DFT results

Q: What does DFT-r2SCAN give for Zr₄AgSnC₂ (P6̄m2)?
A: The V/N is 18 A^3/atom.

Task: estimate the DFT-r2SCAN result for TiRuTe (F4̄3m) (at the lattice parameters of TiFeTe).
Answer: average nearest-neighbor distance 2.530 Å and average distance from the Ru site to its 8 nearest neighbors 2.530 Å

Task: estimate the r²SCAN+D4 result for KSbTe₂ (R3m).
Answer: V/N 36 A^3/atom

Q: What does r²SCAN+D3(BJ) give for ordered Sn₀.₅Ge₀.₅Se₂ (C2/m) (ε_biax = -0.75% in the (100) plane)?
A: The lowest zone-centre optic mode frequency (negative when imaginary) is 70.59 1/cm.

Q: What does MS2 give for Cd2SeTe (P4/mmm)?
A: The ΔEf is -0.3 eV/atom.

Q: What does DFT-r2SCAN give for WSiGe (P3212) (on the lattice of TaSiGe)?
A: The lowest zone-centre optic mode frequency (negative when imaginary) is 103.8 1/cm.

Q: What does DFT-HSE06 give for ZrTa₂MoB₄ (Pmm2)?
A: The calculated bandgap is 0.0 eV.

Task: estimate the PET-OMat-S (machine-learned potential) result for MgZrCo₄ (F4̄3m).
Answer: lowest zone-centre optic mode frequency (negative when imaginary) 146.7 1/cm

Q: What does DFT-HSE06 give for ordered HfSi₀.₅Ge₀.₅O₄ (I4̄m2) (remark: without LO-TO splitting)?
A: The highest Γ-point phonon frequency is 993 1/cm.

Q: What does DFT-r2SCAN give for magnesium acetylide (P4₂/mnm) (ε_biax = -0.8% in the (110) plane) (remark: without LO-TO splitting)?
A: The highest Γ-point phonon frequency is 1992 1/cm.

Q: What does DFT (LDA) give for Mg₃Y₂Sc (P4/mmm)?
A: The mean density of states in a window of roughly ±0.2 eV centred on EF is 1.278 states/eV per atom.

Task: estimate the HSE12s result for Sc₂PtPd (P4/mmm).
Answer: Debye temperature derived from elastic moduli 264.1 K

Q: What does RS-DDH give for NbSbO5 (P4/n)?
A: The calculated bandgap is 4.3 eV.

Task: estimate the DFT-PBEsol result for ZrCrN (P4/nmm).
Answer: mean density of states in a window of roughly ±0.2 eV centred on EF 0.576 states/eV per atom

Q: What does DFT-r2SCAN give for Zr₂TiAu (P4/mmm) (remark: without LO-TO splitting)?
A: The highest Γ-point phonon frequency is 239 1/cm.

Task: estimate the DFT-HSE06 result for Ta₄CN (I4̄m2) (remark: doubtful: it includes the strain energy of another functional's geometry).
Answer: ΔEf -0.7 eV/atom